DFT results

When LaAgSi (lanthanum silver silicide) (P6_3mc) is calculated with r2SCAN, the formation energy from the elements is -0.62 eV atom⁻¹.